Simulation summary

According to rev-vdW-DF2, the reaction Ir(EtCp)(cod)* + O* → Ir(cyclo[C(CHCH3)CHCHCHCH])(cod)* + OH* on Ir(211) precovered with 7.7 O per nm² (1.82 nm² cell, cod: 1,5-cyclooctadiene) (remark: this method missed its lab check on clean surfaces' barriers; the clean surface was searched harder than the layer; it binds differently on the clean surface; the clean surface's cell may differ in width) has a transition-state destabilisation relative to the clean surface, both energies referenced to the gas (positive = less stable) of 2.30 eV.
According to RPBE//rev-vdW-DF2, H2* dissociation to 2 H* on acac/Mo(110) at 2.3 acac/nm² (1.75 nm² cell, acac: acetylacetonate) (remark: the layer has a lower arrangement that the search missed; the clean surface's cell may differ in width) has a transition-state destabilisation relative to the clean surface, both energies referenced to the gas (positive = less stable) of 0.08 eV.
At the r2SCAN+rVV10//rev-vdW-DF2 level, the surface reaction Si3H8* → SiH3SiHSiH3* + H* on silicon-terminated tetragonal WSi2(112) precovered with 4.0 N(CH3)2/nm² (cell cross-section 1.24 nm^2) (remark: the same calculation in rev-vdW-DF2 missed its lab check on clean surfaces' barriers; it binds differently on the clean surface) shows a transition-state destabilisation relative to the clean surface, both energies referenced to the gas (positive = less stable) of 0.85 eV.
At the r2SCAN+rVV10//rev-vdW-DF2 level, the Ru(acac)2(CO)2* → Ru(acac)(CO)2* + acac* step on Ru(10-15) with 5.9 CO per 100 Å² preadsorbed (1.69 nm² cell, acac: acetylacetonate) (remark: the same calculation in rev-vdW-DF2 missed its lab check on clean surfaces' barriers; the clean surface was searched harder than the layer; DFT didn't follow the whole path; it binds differently on the clean surface; the clean surface's value is doubtful) shows a transition-state destabilisation relative to the clean surface, both energies referenced to the gas (positive = less stable) of 1.86 eV.
According to optB88-vdW//rev-vdW-DF2, the elementary step Si3H8* → SiH3SiH2SiH2* + H* on CoSi(100) (Co/Si termination, Cl precoverage 8.5 nm⁻²) (cell cross-section 1.17 nm^2) (remark: the same calculation in rev-vdW-DF2 missed its lab check on clean surfaces' barriers; the surface itself rearranges; the layer rearranges into a higher form than its reference, and a lower one may exist; it binds differently on the clean surface; the clean surface's value is doubtful) has a transition-state destabilisation relative to the clean surface, both energies referenced to the gas (positive = less stable) of 3.61 eV.
According to rev-vdW-DF2, the reaction SiH3CH3* → SiH2CH3* + H* on Si-terminated IrSi(011) (axes b < a < c) precovered with 2.5 CH2CHCH2 per nm² (cell cross-section 1.57 nm^2) (remark: this method missed its lab check on clean surfaces' barriers; the clean surface's value is doubtful) has a transition-state destabilisation relative to the clean surface, both energies referenced to the gas (positive = less stable) of 0.28 eV.
At the RPBE//rev-vdW-DF2 level, the reaction Co(tmeda)Cl2* → Co(CH3N(CH2)CH2CH2N(CH3)CH3)Cl2* + H* on Si-terminated CoSi2(111) precovered with 2.7 N(CH3)2 per nm² (1.49 nm² cell, tmeda: tetramethylethylenediamine) (remark: the clean surface was searched harder than the layer; it binds differently on the clean surface; further bonds break past the saddle) shows a transition-state destabilisation relative to the clean surface, both energies referenced to the gas (positive = less stable) of 2.30 eV.
At the RPBE//rev-vdW-DF2 level, the reaction TaCl5* → TaCl4* + Cl* on Al-terminated Al3Ta(110) precovered with 4.3 I per nm² (1.4 nm² cell) (remark: it binds differently on the clean surface; the top lies below the separated reactants or products) shows a transition-state destabilisation relative to the clean surface, both energies referenced to the gas (positive = less stable) of 1.69 eV.
According to optB88-vdW//rev-vdW-DF2, the reaction O2* → 2 O* on Rh(211) precovered with 1.7 (EtCp) per nm² (1.78 nm² cell) (remark: the same calculation in rev-vdW-DF2 missed its lab check on clean surfaces' barriers; the clean surface's value is doubtful; the clean surface's cell may differ in width) has a transition-state destabilisation relative to the clean surface, both energies referenced to the gas (positive = less stable) of -0.22 eV.
At the RPBE//rev-vdW-DF2 level, the surface reaction Cu(acac)2* -> Cu(CH3C(O)CHC(CH2)O)(acac)* + H* on CH3CH(CH2)CH3-precovered, Al-terminated θ-CuAl2(001) (2.7 CH3CH(CH2)CH3/nm²) (1.83 nm² cell, acac: acetylacetonate) (remark: the surface itself rearranges; the layer rearranges into a higher form than its reference, and a lower one may exist; the search may have missed a lower arrangement of the layer; the clean surface was searched harder than the layer) shows a transition-state destabilisation relative to the clean surface, both energies referenced to the gas (positive = less stable) of 2.29 eV.
According to optB88-vdW//rev-vdW-DF2, the reaction Ni(Cp)* → Ni(cyclo[CCHCHCHCH])* + H* on Si-terminated NiSi2(111) precovered with 15.6 Ni per nm² (cell cross-section 1.15 nm^2) (remark: the same calculation in rev-vdW-DF2 missed its lab check on clean surfaces' barriers; it binds differently on the clean surface) has a transition-state destabilisation relative to the clean surface, both energies referenced to the gas (positive = less stable) of -0.71 eV.
According to rev-vdW-DF2, the reaction Rh(Me-amd)(CO)* → Rh(Me-amd)* + CO* on Si-terminated MnP-type RhSi(011) (axes b < a < c) precovered with 15.2 Si per nm² (1.58 nm² cell, Me-amd: N,N'-dimethylacetamidinate) (remark: this method missed its lab check on clean surfaces' barriers; the barrier may be far too high, as the path may not begin at the reactant's lowest pose; the surface itself rearranges) has a transition-state destabilisation relative to the clean surface, both energies referenced to the gas (positive = less stable) of -1.01 eV.
At the RPBE//rev-vdW-DF2 level, the reaction Si3H8* → SiH3SiH2* + SiH3* on Si-terminated C54-TiSi2(111) precovered with 4.4 CH3CH(CH3)O per nm² (1.36 nm² cell) (remark: the layer has a lower arrangement that the search missed; the saddle has no imaginary mode on a rigid slab; the surface itself rearranges; counts from the reactant's rearranged layer; the top may be too high, as its layer is in a higher form than the reactant's; the search may have missed a lower arrangement of the layer; it binds differently on the clean surface) shows a transition-state destabilisation relative to the clean surface, both energies referenced to the gas (positive = less stable) of 3.38 eV.
At the r2SCAN+rVV10//rev-vdW-DF2 level, the reaction Sc(Me-amd)Cp2* → ScCp2* + Me-amd* on Al/Sc-terminated Al3Sc(111) precovered with 10.3 Sc per nm² (2.03 nm² cell, Me-amd: N,N'-dimethylacetamidinate) (remark: the same calculation in rev-vdW-DF2 missed its lab check on clean surfaces' barriers; the barrier may be far too high, as the path may not begin at the reactant's lowest pose; it binds differently on the clean surface; the clean surface's value is doubtful) shows a transition-state destabilisation relative to the clean surface, both energies referenced to the gas (positive = less stable) of -2.24 eV.
According to rev-vdW-DF2, bond cleavage in MoO2Br2* forming MoOBr2* + O* on Si-terminated tetragonal MoSi2(112) after preadsorption of 12.1 O atoms nm⁻² (cell cross-section 1.24 nm^2) (remark: this method missed its lab check on clean surfaces' barriers; the layer has a lower arrangement that the search missed; the surface itself rearranges; may include a further rebuilding of the surface; only an estimate, as no saddle converged; it binds differently on the clean surface) has a transition-state destabilisation relative to the clean surface, both energies referenced to the gas (positive = less stable) of 2.04 eV.
According to r2SCAN+rVV10//rev-vdW-DF2, the reaction AlCl3* → AlCl2* + Cl* on Al-terminated RuAl(100) precovered with 1.9 chd per nm² (1.61 nm² cell, chd: 1,3-cyclohexadiene) (remark: the same calculation in rev-vdW-DF2 missed its lab check on clean surfaces' barriers; the saddle has no imaginary mode on a rigid slab; the clean surface's cell may differ in width; the clean surface's value is doubtful) has a transition-state destabilisation relative to the clean surface, both energies referenced to the gas (positive = less stable) of -0.12 eV.